Calculated properties

| Crystal | Symmetry | Case | Method | Remark | Result |
|---|---|---|---|---|---|
| aqueous cleavage of the Ge-Ge bond of Ge(GeH3)(OH)2-GeH3 (a cluster model of germanium) by F⁻ with NH4⁺ | - | associative mechanism, 3 additional explicit waters, preformed etchant complex at 1 mol/L | ωB97M-V/SMD//B3LYP-D4 | this method missed its lab check; the change with temperature is unreliable; ωB97M-V's barriers for Ge and SiGe are far above those from measured etch rates | Gibbs free energy barrier at 80 °C (largest rise from the reactants or any preceding minimum) 128.3 kJ/mol; log10(k_Eyring/s⁻¹) per bond at 80 °C with 1 mol/L pre-associated etchant -6.1 |
| β-phase Si3N4 (0001) surface functionalized with NH2 at 6.0 groups/nm² and NH at 6.0 groups/nm² | - | etch step (*N)2(*NH)SiCl + HF(g) → (*N)2(*NH)SiF + HCl(g) (HF replacing Cl), 1.50 nm² supercell | HSE06-D3(BJ)//r2SCAN+rVV10 | r2SCAN+rVV10 missed its lab check on barriers | E_a (from the adsorbed state) 1.57 eV; transition-state energy minus the sum of the isolated reactant energies 1.09 eV; E_a,rev (from adsorbed products) 1.90 eV |
| β-Mo2N(001) surface reaction Mo(NH)Br2(ad) + H(ad) → Mo(NH)Br(ad) + HBr(ad) (Mo/N termination) | - | - | harmonic transition-state theory on r2SCAN+rVV10//rev-vdW-DF2 | the same calculation in rev-vdW-DF2 missed its lab check on barriers; close to its periodic image, so may depend on the cell's size; probably too high; no saddle, and the path may rise further | log10 of the forward rate constant in s⁻¹ at 200 °C, per site at unit coverages -10.2; log10 of the forward rate constant in s⁻¹ at 300 °C, per site at unit coverages -5.8; log10 of the forward rate constant in s⁻¹ at 400 °C, per site at unit coverages -2.7; common logarithm of the rate constant of the back reaction in s⁻¹ per site, at 300 °C and unit coverages 9.1 |
| orthorhombic CaAu | Cmcm, no. 63 | r²SCAN meta-GGA geometry, axes labelled b, c, a from longest to shortest | LAK | - | G/A (ballistic) across (001) 0.634 ×10¹⁵ S/m²; G/A (ballistic) across (100) 0.391 ×10¹⁵ S/m²; G/A (ballistic) across (010) 0.485 ×10¹⁵ S/m²; G/A (ballistic) across (110) 0.410 ×10¹⁵ S/m²; G/A (ballistic) across (101) 0.562 ×10¹⁵ S/m²; G/A (ballistic) across (011) 0.620 ×10¹⁵ S/m² |
| SiMe3Cl adsorbed on bare monoclinic HfO2(-111) | - | molecular adsorbate, areal density 0.76 nm⁻² | RPBE-D3//r2SCAN+rVV10 | not checked against measurements; at best metastable, as a reacted form is lower in r2SCAN+rVV10 | E_ads (negative for stable adsorption) -0.63 eV |
| F-terminated α-quartz SiO2(0001) (9.7 F/nm²) | - | etch step (*O)SiF3 + HF(g) → *OH + SiF4(g) (HF breaking the last Si-O back bond; once the site has reacted with 1 HF), 1.44 nm² supercell | transition-state theory on rev-vdW-DF2//r2SCAN+rVV10 | r2SCAN+rVV10 missed its lab check on barriers | log base 10 of the number of barrier crossings per second per open site from the gas at 25 °C and 1 Torr -11.1; log base 10 of the number of barrier crossings per second per open site from the gas at 250 °C and 1 Torr -5.6; log base 10 of the number of barrier crossings per second per open site from the gas at 600 °C and 1 Torr -2.5; log10(k/s⁻¹) for barrier crossing from the adsorbed state at 25 °C -5.3; log10(k/s⁻¹) for barrier crossing from the adsorbed state at 250 °C 1.6 |
| amorphous Ga-Zn mixed oxide with a molar Ga-to-Zn ratio of 1:5 | - | O atom (bonded to 4 Zn; 3.62 Å from the defect) at an O vacancy holding two H (charge +2; as one H on metal and a hydroxyl; the missing O was bonded to 2 Ga and 1 Zn; nearest metals Ga at 1.4 Å, Zn at 1.9 Å, Ga at 2.3 Å, Zn at 3.6 Å and Zn at 3.6 Å) | r²SCAN | not checked against measurements; a learned potential made the glass; includes a lasting rearrangement of the glass; without the cell's charged background, about 0.2 eV higher per unit of positive charge; with the core hole its sign may differ | O 1s binding energy shift in the initial-state approximation, relative to the O mean in the pristine film 0.32 eV; initial-state chemical shift of the O 1s XPS binding energy from the same atom's defect-free value 0.26 eV |
| amorphous form of InGaZnO4 | - | Ga atom (bonded to 4 O at 1.83 to 1.85 Å), defect-free, melt-quenched sample 2 | LAK on r2SCAN geometries | such values missed their lab check; a learned potential made the glass | ⁷¹Ga quadrupole coupling constant (C_Q) -11.5 MHz |
| reaction NH* + O* → OH* + N* on ScSi(010) | - | - | non-spin-polarized r2SCAN+rVV10//rev-vdW-DF2 in VASP | the same calculation in rev-vdW-DF2 missed its lab check; these minima needn't be the lowest | intrinsic forward barrier from the minimum immediately before the transition state 0.590 eV; transition-state energy relative to the local minimum just after it on the reaction path 0.236 eV |
| Si36O75H6 model of amorphous SiO2 with a 1:6 OH-to-Si ratio | - | reaction Si-OH + H2O → Si-OH + H2O of one molecule with one Si-OH bond, min. found across such bonds | PBE0-D3(BJ) on r2SCAN+rVV10 geometries | barely checked against measurements; the glass is a bond-switching model; probably about 0.2 eV too low, to judge by coupled cluster on molecules | E_TS (vs. free gas + empty glass) 0.75 eV |
| Br-covered Ir(111) (3.9 Br atoms per nm² on the terrace) | - | etch step *IrBr + *Br → IrBr2(g) (the Ir is an adatom, and takes Br from the terrace), surface unit cell of 1.02 nm² | r2SCAN+rVV10 | not checked against measurements; the open-shell product is less sure | overall energy barrier, desorption included (largest energy rise from any state to any later state) 4.71 eV |
| rhombohedral yttrium oxyfluoride | R-3m, no. 166 | hydrogen interstitial defect, dopant-favourable growth limit, μ_H − μ_H(elemental) = -0.71 eV | r2SCAN with HSE06 band edges | a lower state may be missing; not checked against measurements | formation energy in the +1 charge state with the Fermi level at the valence band maximum -1.85 eV; formation energy in the -1 charge state with the Fermi level at the valence band maximum 5.90 eV; defect formation energy E^f for a mid-gap Fermi level 1.47 eV |